- non-crystalline Ga2O3, O atom (bonded to 3 Ga at 1.84 to 2.04 Å), defect-free, quenched sample 5: LAK on r²SCAN geometries (remark: such values missed their lab check; a learned potential made the glass) quadrupole coupling C_Q of ¹⁷O 5.35 MHz
- H-covered Si(110) with one adatom bound to each topmost Si, etch step (*Si)(*SiH)Si(OH)2 + HF(g) → (*Si)SiF(OH)2 + *SiH2 (HF breaking the Si-Si chain bond; once the site has reacted with 1 H2O), 1.25 nm² cell: HSE06-D3(BJ)//r²SCAN+rVV10 with a CCSD(T) cluster correction (remark: not checked against measurements) adsorption energy before reaction (negative if bound) -0.46 eV, reaction energy (from the separated reactants to the product) -0.57 eV
- Ni(CH2CHCH2)(a) → Ni(a) + CH2CHCH2(a) on the Ni2Al3(10-11) surface terminated by Al: rev-vdW-DF2 (remark: this method puts whole depositions too far uphill) reaction energy (each species adsorbed separately) 0.06 eV
- a-InGaO (In:Ga = 1:1), O atom (bonded to 1 In and 2 Ga; 2.94 Å from the defect) at an O vacancy holding two H (charge 0; as two H on metals; the missing O was bonded to 2 In and 1 Ga; nearest metals Ga at 1.7 Å, In at 2.2 Å, In at 2.2 Å, In at 3.6 Å and Ga at 3.7 Å): HSE06 on r²SCAN geometries (remark: such values missed their lab check; a learned potential made the glass) quadrupole coupling C_Q of ¹⁷O 5.36 MHz
- amorphous HfO2 on amorphous SiO2, interstitial O (charge +2; 5.4 Å into the amorphous HfO2 from the interface; nearest its centre are O at 0.0 Å, O at 1.4 Å and O at 1.4 Å) in a stack: PBEsol on HSE06 geometries (remark: atoms' shifts narrowly missed their lab check; one small model of the interface; includes a wider rearrangement of the stack) initial-state O 1s binding-energy shift caused by the defect (one atom 1.4 Å from the defect's centre, the lower in value of 2 sorts there) 2.04 eV, initial-state O 1s binding-energy shift caused by the defect (one atom 1.4 Å from the defect's centre, the higher in value of 2 sorts there) 2.38 eV, initial-state O 1s binding-energy shift caused by the defect (one atom 2.4 Å from the defect's centre) 0.02 eV, initial-state Hf 4f binding-energy shift caused by the defect (one atom 2.6 Å from the defect's centre) 0.22 eV, initial-state O 1s binding-energy shift caused by the defect (one atom 2.8 Å from the defect's centre, the lower in value of 2 sorts there) 0.02 eV, initial-state O 1s binding-energy shift caused by the defect (one atom 2.8 Å from the defect's centre, the higher in value of 2 sorts there) 0.10 eV
- a shorted capacitor of polar (Pca21) Hf0.5Zr0.5O2 (111) between Pt(111) electrodes, 6 cation planes thick, ordered alloy, fcc Pt strained to fit the film, abrupt single-domain model, polarization counted from cubic fluorite, with W in place of all the outermost cations and 1 O added for each outermost cation at its top interface, polarized toward the top interface: r²SCAN+rVV10 (remark: not checked against measurements; an electrode reconstructed; the film became distorted at an interface; an electrode reconstructed in the reference capacitor) shift of the top interface's electron barrier from the stoichiometric interface's -0.59 eV
- Ge(110) with H termination away from the reaction site, reaction F* + H* → HF(g) (recombinative desorption) at two bonded surface atoms (Ge-F and Ge-H), 1.36 nm² cell: transition-state theory on HSE06-D3(BJ)//r²SCAN+rVV10 with a CCSD(T) cluster correction (remark: r2SCAN+rVV10 missed its lab check on barriers) log10 of the rate constant of crossing the barrier in s⁻¹ (300 °C) -6.7, log10 of the rate constant of crossing the barrier in s⁻¹ (400 °C) -3.7, log10 of the rate constant of crossing the barrier in s⁻¹ (500 °C) -1.5
- amorphous InGaZnO4 of low density (5.24 g/cm³), Zn atom (with a share of the trapped electrons; neighbours O at 2.05, 2.05 and 2.08 Å; nearest metal Ga at 2.59 Å; 1.52 Å from the defect) at an O vacancy with one H 2.4 Å away (charge -1; as H on metal; the missing O was bonded to 1 Ga and 2 Zn; the metals nearest to the vacant site are Zn at 1.5 Å, Ga at 1.6 Å, Zn at 1.6 Å, Zn at 3.5 Å and Ga at 3.6 Å): LAK ΔSCF on r²SCAN geometries (remark: not checked against measurements; a learned potential made the glass; metals trap two of the electrons, and in HSE06 such forms are almost never as stable as charge +1; without the cell's charged background, about 0.2 eV higher per unit of positive charge) core-level Zn 2p binding-energy shift (relative to its element's mean in the defect-free film) -0.06 eV
- interstitial H at the interface between SiO2 and Si0.5Ge0.5(001) strained to the Si lattice, 8.6 Å into the Si0.5Ge0.5 from interface 1, bonded to 1 Ge + 1 Si at charge +1, bonded to 1 Si at charge -1, Fermi level at the VBM of Si0.5Ge0.5, against H2 molecules: DFT-HSE06 (remark: one site in one model; not checked against measurements) formation energy (charge -1) 1.81 eV
- amorphous indium magnesium oxide (In:Mg = 5:1 in atomic ratio) with interstitial hydrogen, mean over samples: HISS + transition-state theory with r²SCAN prefactors (remark: a learned potential made the glass; the activation energy is too high, to judge by measurements on In-Ga-Zn oxides) log10 of the defect's diffusivity in cm²/s (at 100 °C, Fermi level at the conduction band minimum, with trapping at charge -1) -19.3, log10 of the defect's diffusivity in cm²/s (at 200 °C, Fermi level at the conduction band minimum, with trapping at charge -1) -15.5, log10 of the defect's diffusivity in cm²/s (at 300 °C, Fermi level at the conduction band minimum, with trapping at charge -1) -13.1, log10 of the defect's diffusivity in cm²/s (at 400 °C, Fermi level at the conduction band minimum, with trapping at charge -1) -11.3
- reaction Cu(P(CH3)3)(Cp)* → Cu(cyclo[CCHCHCHCH])(P(CH3)3)* + H* on Al/Cu-terminated η2-CuAl(001) (axes b < c < a): harmonic transition-state theory on RPBE//rev-vdW-DF2 log10 of the forward rate constant in s⁻¹ (200 °C) 4.0, log10 of the forward rate constant in s⁻¹ (300 °C) 5.6, log10 of the forward rate constant in s⁻¹ (400 °C) 6.8, log10 of the backward rate constant in s⁻¹ (300 °C, per site at unit coverages) 1.0, log10 of the reaction probability per collision from the gas (300 °C) -9.9
- (01-12) surface of α-AlF3 at its hexacoordinate site, top Al atom (originally bonded to 6 F) carrying 1 N2H4, 1.92 nm² cell: r²SCAN+rVV10 (remark: a state may be metastable) Bader charge of the Al atom 2.64 e, total Bader charge of the ligands 0.09 e, outward displacement of the Al atom -0.28 Å, length of the Al atom's shortest bond to the surface 1.75 Å, number of the Al atom's remaining bonds to the surface 5
- α-quartz SiO2(10-10) slab with vicinal silanols at 7.6 per nm², band of the O-H stretch of hydrogen-bonded OH bonded to Si (3 modes per cell) at the reacting site before the step O-H* + HfCl4 → O-HfCl3* + HCl, 1.3 nm² cell: r²SCAN+rVV10 (remark: such values missed their lab check in r2SCAN+rVV10; rough for a hydrogen-bonded group) anharmonic wavenumber (Morse estimate) 3157 cm-1
- α-Al2O3 [R-3c], Si atom occupying an Al lattice site neighboring a Zr atom occupying an Al lattice site, charge -1, spin 1/2, about C1 symmetry, nucleus: Si with 3 O at 1.74 to 1.76 Å, part of the defect, 2.5 Å from the atom with the most spin: DFT-HSE06 (remark: this charge is never the stable one) net spin on the atom (in its Voronoi cell) 0.015 electrons, net s spin on the atom (in its PAW sphere) -0.009 electrons, net p spin on the atom (in its PAW sphere) 0.001 electrons, net d spin on the atom (in its PAW sphere) 0.004 electrons
- Fe monomer at a close-packed step on Nb(110): transition-state theory on PBEsol (remark: the same calculation in r2SCAN+rVV10 missed its lab check on barriers; the adatom is metastable, as it's lower once it enters or rearranges the surface) rate per path of hopping on the terrace (25 °C) 3e+06 s⁻¹, rate per path of hopping on the terrace (100 °C) 4.4e+07 s⁻¹, rate per path of hopping on the terrace (250 °C) 9.4e+08 s⁻¹, rate per path of hopping on the terrace (400 °C) 5.2e+09 s⁻¹
- clean (10-10) surface of GaN, surface Ga atom (bonded to H and 3 N; 0.1 Å above the adsorbate-free surface's top heavy atom; one of 2 alike) beside reacted Si2H6 (split into H4Si2 (on N) and 2 × H (on Ga)), coverage 1.01 per nm²: PBEsol ΔSCF on r²SCAN+rVV10 geometries (remark: its lab check passed, but had no case like this; its calibration, in a metal, may not carry over; other products may be lower) core-level Ga 2p3/2 binding energy (from the vacuum level of the adsorbate-free surface, calibrated to one measured line) 1121.82 eV
- a-InGaO (In:Ga = 1:2), O atom (bonded to 2 In and 2 Ga; 3.36 Å from the defect) at an O vacancy (charge +2; the missing O was bonded to 1 In and 2 Ga; nearest metals Ga at 2.4 Å, In at 2.5 Å, Ga at 2.5 Å, In at 3.1 Å and Ga at 3.6 Å): DFT-r2SCAN (remark: such values missed their lab check; a learned potential made the glass; includes a lasting rearrangement of the glass) quadrupole coupling C_Q of ¹⁷O 3.46 MHz, field-gradient asymmetry η 0.56
- O(2×2)/Ru(0001) surface with hcp-site O at 1/4 ML coverage, C atom (bonded to H and 2 C; one of 5 alike) of intact adsorbed aniline, coverage 0.99 per nm²: PBEsol ΔSCF on r²SCAN+rVV10 geometries (remark: not checked against measurements) core-level C 1s binding-energy shift (relative to C bonded to H and 2 C in gaseous aniline, a mean over 5 such atoms, after adding the adsorbate-free surface's work function) -0.37 eV
- paraguanajuatite (Bi2Se3), Pt at an interstitial site: DFT-HSE06 distance from the Pt atom to its nearest neighbour, Se (charge +4) 2.54 Å, distance from the Pt atom to its nearest neighbour, Se (charge +2) 2.52 Å, distance from the Pt atom to its nearest neighbour, Se (charge 0) 2.38 Å
- individual Fe adatom at the Au(111) B-step with triangular microfacets: transition-state theory on PBEsol with r²SCAN+rVV10's prefactor (remark: the same calculation in r2SCAN+rVV10 missed its lab check on barriers; the prefactor is assumed, and may be tenfold off; only a scale, as the barrier is under 3 kT) rate per path of descending the step by exchange (25 °C) 1.6e+11 s⁻¹, rate per path of descending the step by exchange (100 °C) 2.9e+11 s⁻¹, rate per path of descending the step by exchange (250 °C) 5.5e+11 s⁻¹, rate per path of descending the step by exchange (400 °C) 7.8e+11 s⁻¹
- isolated Al adatom on strained Pt(111) (in-plane εxx = εyy = −3%): r²SCAN+rVV10 (remark: not checked against measurements; probably depends on the cell's size) hopping diffusion barrier in the easiest direction 0.250 eV
- VN [P-6m2], Zn atom occupying a vanadium lattice site: DFT-r2SCAN (remark: not checked against measurements; a structure wasn't relaxed in its final electronic state) solution energy (against bulk Zn and bulk V) 4.77 eV
- product complex of the gas-phase ligand exchange AlHF2 + AlH3 → AlH2F + AlH2F, singlet: PW6B95-D3(BJ)//ωB97X-D3(BJ) (remark: not checked against measurements) enthalpy at 298 K relative to the separated reactants -185.8 kJ/mol
- a-InZnO (In:Zn = 1:3), O atom (bonded to 2 In and 2 Zn; 3.39 Å from the defect) at an O vacancy with one H 3.7 Å away (charge -1; as H on metal; the missing O was bonded to 4 Zn; the metals nearest to the vacant site are Zn at 1.3 Å, Zn at 1.7 Å, Zn at 1.7 Å, Zn at 2.8 Å and In at 3.3 Å): LAK on r²SCAN geometries (remark: such values missed their lab check; a learned potential made the glass; it may ionize in a larger cell; metals trap two of the electrons, and in HSE06 such forms are almost never as stable as charge +1; includes a lasting rearrangement of the glass) quadrupole coupling C_Q of ¹⁷O -1.21 MHz
- clean (100) surface of TiN, F atom (in F4W; bonded to W, and to Ti of the surface; one of 4 alike) of the adsorbed product of the step WF5* → WF4* + F* (earlier: WF6 dissociates at its bond to F), coverage 0.86 per nm²: r²SCAN ΔSCF on r²SCAN+rVV10 geometries (remark: not checked against measurements; the product may have lower forms) core-level F 1s binding-energy shift (relative to F bonded to W in gaseous WF6, after adding the adsorbate-free surface's work function) -5.53 eV, initial-state part of the F 1s shift (relative to F bonded to W in gaseous WF6, after adding the adsorbate-free surface's work function) -2.96 eV, final-state (screening) part of the F 1s shift (relative to F bonded to W in gaseous WF6, after adding the adsorbate-free surface's work function) -2.57 eV
- the reactant complex of the gas-phase abstraction Sc(Me-amd)3 + CH3 → Sc(CH3NC(CH2)NCH3)(Me-amd)2 + CH4, doublet; Me-amd: N,N'-dimethylacetamidinate: ωB97X-D3(BJ) entropy at 298 K and 1 bar relative to the separated reactants -93.0 J/(mol K), total Hirshfeld charge on the first reactant's atoms -0.03 e, net spin population on the first reactant's atoms 0.05
- cubic Y2O3 [Ia-3], Al atom occupying an Y lattice site neighboring H at an interstitial site, charge +2, spin 1/2, on the Y site with 6 O at a mean 2.28 Å, about C1 symmetry, nucleus: O with 3 Y at 2.25 to 2.35 Å, with the most spin: PBEsol on HSE06 geometries isotropic ¹⁷O hyperfine coupling a -21.7 MHz, axial ¹⁷O hyperfine coupling b (A∥ = a + 2b) -88.5 MHz, quadrupole coupling eQVzz/h of ¹⁷O -10.0 MHz, net spin on the atom (in its Voronoi cell) 0.607 electrons
- hydroxyl-covered wurtzite-type ZnO(0001) bearing 5.6 bridge-bonded OH groups per square nanometer, C atom (in C2H3O2; bonded to 2 O and C) of the adsorbed product of the step OH* + AcOH → OAc* + H2O, coverage 0.92 per nm²: r²SCAN on r²SCAN+rVV10 geometries (remark: the slab has an unscreened polarization field; the product may have lower forms; less sure, as electrons probably drifted into a level that the hole pulls down) Bader charge of C (with the core hole, counting its charge) 0.48 e, adsorbate's gain of Bader electrons with the core hole (which overstates the charge transfer) 0.28
- monoclinic HfO2 [P2_1/c], Sc atom occupying a Hf lattice site neighboring a Ta atom occupying a Hf lattice site, charge -1, spin 1/2, about C1 symmetry, nucleus: Hf with 7 O at 2.05 to 2.25 Å, 3.44 Å from the atom with the most spin: PBEsol on HSE06 geometries (remark: hardly checked against measurements for such a metal; the isotropic part lacks core polarization) isotropic ¹⁷⁷Hf hyperfine coupling a 19.4 MHz, axial ¹⁷⁷Hf hyperfine coupling b (A∥ = a + 2b) 0.57 MHz
- fluorinated (111) surface of cubic bixbyite In2O3, 3.4 F atoms/nm², ligand transfer F* + GaCl3 → Cl* + GaFCl2, which hands Cl to a top In atom (originally bonded to 3 O and 3 F), 1.78 nm² cell: r²SCAN+rVV10 (remark: this method missed its lab check on barriers; a higher saddle may lie on the way; the reagent may bind far more strongly at the surface's O) activation barrier (from the adsorbed state) 1.29 eV
- baddeleyite (ZrO2), Zn atom occupying a Zr lattice site, charge -1, spin 1/2, about C1 symmetry, nucleus: O with 3 Zr at 2.07 to 2.18 Å, 2.39 Å from the atom with the most spin: DFT-HSE06 (remark: this charge is never the stable one) principal ¹⁷O hyperfine value (smallest in size) -3.48 MHz, principal ¹⁷O hyperfine value (middle in size) -4.13 MHz, principal ¹⁷O hyperfine value (largest in size) -86.1 MHz, core-polarization part of the isotropic ¹⁷O hyperfine coupling 23.3 MHz
- Cu [Fm-3m], substitutional-interstitial Rh-N pair (Rh on the Cu site), 108-site supercell: DFT-r2SCAN (remark: not checked against measurements; only an order of magnitude, with no vibrational entropy) log10 of the equilibrium pairing constant (the pairs' concentration over the product of the lone atoms', all per host atom, in dilute solution at 100 °C) 2.4, log10 of the equilibrium pairing constant (the pairs' concentration over the product of the lone atoms', all per host atom, in dilute solution at 400 °C) 1.9